Computed values

crystal  symmetry  case  method  remark  result
bare m-ZrO2(-111) surface  -  surface Zr atom (bonded to 5 O, and to C of the adsorbate; 0.9 Å below the adsorbate-free surface's top heavy atom) beside the adsorbed product of the step ZnEt* → Zn* + Et* (earlier: ZnEt2 dissociates at its bond to Et), at a coverage of 0.75/nm²  r²SCAN ΔSCF on r²SCAN+rVV10 geometries  its lab check passed, but had no case like this; the product may have lower forms; less sure for a transition metal in a compound  core-level Zr 3d5/2 binding-energy shift (relative to the substrate's own line) -0.07 eV; initial-state part of the Zr 3d5/2 shift (relative to the substrate's own line) -0.13 eV; final-state (screening) part of the Zr 3d5/2 shift (relative to the substrate's own line) 0.06 eV
clean Mo(110) surface  -  band of the skeletal bend at C bonded to three C and Ru (the 2nd highest in wavenumber of 3 such; 2 modes per cell) at the reacting site after the step Ru(dmbd)(CO)3 → Ru(dmbd)(CO)2* + CO* (dmbd = 2,3-dimethylbutadiene), slab model with a cell area of 1.1 nm²  PBEsol  such values missed their lab check in r2SCAN+rVV10; the product may have lower forms  harmonic wavenumber (intensity-weighted mean) 488 cm-1
Ge4Se3S  #2  Bi(S) defect, chemically ordered alloy, growth conditions giving the lowest formation energy, Δμ(Bi) = -0.37 eV, Δμ(S) = -0.6 eV with respect to elemental Bi and S  r²SCAN+rVV10 with HSE06 band edges  the defect may not keep this charge in a larger cell; not checked against measurements  formation energy with Fermi level at valence band top (charge +3) 2.05 eV; formation energy with Fermi level at valence band top (charge +2) 1.78 eV
rutile GeO2  #136  H(i) defect, +1 charge state, 1 × 10²⁰ defects per cm³, excluding scattering by free carriers, isotropic average  PBEsol (partly with r²SCAN force constants) + T-matrix and Boltzmann transport  the same calculation in r2SCAN missed its lab check on dopants that give free carriers; the defect's scattering is probably a little low  lattice thermal conductivity at 300 K (with only the defect's force-constant change, as if it had no mass) 41.2 W/(m K)
GaInZnO4  #160  K(In) defect, ordered structure, -2 charge state  HSE06  its small supercell probably lowers the symmetry  distance from K to O (the 3 nearest O) 2.48 Å; stretching force constant between K and O (the 3 nearest O) 2.9 eV/Å²; distance from K to O (the 4th to 6th nearest O) 2.50 Å; stretching force constant between K and O (the 4th to 6th nearest O) 2.5 eV/Å²
the reaction HI* → H* + I* on Ru(0001) precovered with 3.1 Me-amd per nm²  -  1.59 nm² cell, Me-amd: N,N'-dimethylacetamidinate  r²SCAN+rVV10//rev-vdW-DF2  not checked against measurements  reaction energy (each species adsorbed separately) -2.67 eV
scission of surface-bound CHC(C)CH(O)CC into surface-bound CHC(C)CHO and C2 on Ir(100)  -  -  r²SCAN+rVV10//rev-vdW-DF2  the same calculation in rev-vdW-DF2 missed its lab check  activation barrier from the adsorbed reactant 0.42 eV
BiSbTe3  P2/m  Pd on Bi's site, an ordered alloy  HSE06  this charge state isn't settled  distance from the Pd atom to its nearest neighbour, Te (charge +1) 2.70 Å; displacement of the Pd atom from the lattice site (charge +1) 0.35 Å
interstitial Pt in amorphous Ir45Ta55  -  initial guess: largest voids, structure relaxed, mean across sites  PBEsol on r²SCAN geometries  not checked against measurements; a learned potential made the glass  solution energy (against bulk Pt) -0.84 eV; solution energy at the easiest hop's saddle (against bulk Pt) 0.57 eV
a shorted capacitor of wurtzite Al0.67Sc0.33N (0001) between Rh(111) electrodes  -  8 cation planes thick, ordered alloy with zigzag chains of the rarer cation, fcc Rh strained to fit the film, abrupt single-domain model, polarized from bottom to top, with one N moved from the film's outermost layer into the electrode at the top interface, one per 83 Å², neutral cell  r²SCAN+rVV10  not checked against measurements  energy to move that N into the electrode 2.76 eV; number of electrons that the defect gives the bottom electrode's own atoms (Bader) 0.06; number of electrons that the defect gives the top electrode's own atoms (Bader) 0.66; Bader charge of the moved N -0.73 e; depth of the moved N past the electrode's first metal plane 1.29 Å
amorphous hydrogenated silicon carbide (a-SiC:H) containing 42 at.% hydrogen (Si40C44H60 model)  -  reaction Si-CH3 + HBr → Si-Br + CH4 of one molecule with one Si-CH3 bond, arithmetic mean across 3 typical bonds  rev-vdW-DF2 on r²SCAN+rVV10 geometries  barely checked against measurements; the glass is a bond-switching model; probably about 0.2 eV too low, to judge by coupled cluster on molecules  transition-state energy (relative to the free gas and the empty glass) 1.48 eV; activation barrier (from the molecule's lowest state beside the bond) 1.34 eV
O vacancy near the SiO2/4H-SiC(1-100) interface  -  2.0 Å into the amorphous SiO2 from interface 1, at a site bonded to 2 Si, Fermi level at the VBM of 4H-SiC, against O2 molecules  HSE06  one site in one model; not checked against measurements  formation energy (charge +2) 5.93 eV; formation energy (charge +1) 5.85 eV
gas-phase dissociative electron attachment e⁻ + La(NH2)(NEtMe)2 → La(NH2)(NEtMe) + NEtMe⁻  -  -  ωB97M-V//ωB97X-D3(BJ)  not checked against measurements  thermochemical threshold energy at 0 K 2.93 eV
ZrHfO4  #7  F(O)-F(O), polar orthorhombic phase, Hf and Zr in alternate (001) planes, charge +1, spin 1/2, on the O site with 1 Hf and 2 Zr at a mean 2.11 Å and the O site with 2 Hf and 1 Zr at a mean 2.11 Å, about C1 symmetry, nucleus: Zr with 7 O at 2.03 to 2.30 Å, 3.47 Å from the atom with the most spin  DD-PBE0 on HSE06 geometries  hardly checked against measurements for such a metal; this charge is never the stable one; much of the isotropic part may be the PAW potential's error; the isotropic part is numerically unsure by about 3 MHz; the orbital term is left out, and may be large; the isotropic part lacks core polarization  isotropic ⁹¹Zr hyperfine coupling a -6.64 MHz
Cu  #225  cleavage through a sheet of Ir on Cu sites in the (100) plane, 3.92 Ir atoms/nm² (1 per 4 primitive surface cells), charge-neutral supercell, cleaved between atomic layers 1.79 Å apart  r²SCAN+rVV10 on r²SCAN geometries  not checked against measurements  change in the rigid work of separation per Ir atom (from the pure crystal's) 0.66 eV; peak traction (in rigid separation, estimated at r2SCAN's peak opening) 28.7 GPa; relative change in the peak traction (from the pure crystal's, estimated at r2SCAN's peak opening) 13.7 %
InAs(111) slab  #216  21.2 Å slab with stepped termination, surface cell a = 8.64 Å, b = 8.64 Å, γ = 60°, one of its two surfaces, As site at depth 0.14 Å from the outermost atom  r2SCAN  may depend on the slab's thickness  Bader charge -0.86 e; shortest As-In distance 2.693 Å